DFT results

formula  system  method  remark  initial-state Ga 1s core-level binding energy shift relative to the Ga average in the defect-free film [eV]  initial-state ΔBE(Ga 1s) vs. the same atom without the defect [eV]
InGaZnO₄ with an amorphous structure  Ga atom (bonded to 5 O; to 6 O without the defect; 2.26 Å from the defect) at an O vacancy holding two H (charge +2; as one H on metal and a hydroxyl; the missing O was bonded to 2 In, 1 Ga and 1 Zn; nearest metals In at 2.0 Å, Zn at 2.1 Å, Ga at 2.3 Å, In at 2.8 Å and Zn at 3.2 Å)  r2SCAN  not checked against measurements; a learned potential made the glass; without the cell's charged background, about 0.2 eV higher per unit of positive charge; with the core hole its sign may differ  0.07  0.53
amorphous Ga2O3  Ga atom (bonded to 5 O; 2.44 Å from the defect) at interstitial H (charge -1; as H on metal; nearest metals Ga at 1.6 Å, Ga at 2.4 Å, Ga at 2.6 Å, Ga at 2.9 Å and Ga at 2.9 Å)  r2SCAN  not checked against measurements; a learned potential made the glass; the structure isn't a minimum in HSE06; usually not the lowest form at this charge; without the cell's charged background, about 0.2 eV higher per unit of positive charge; with the core hole its sign may differ  -0.18  0.06